DFT results

[r²SCAN] CeAu5Cd (I-4m2) (remark: the magnetic order is undecided): largest site-resolved magnetic moment = 1.04 Bohr magnetons, net magnetization = 0.09 T, absolute value of the spin polarization at E_F = 11 %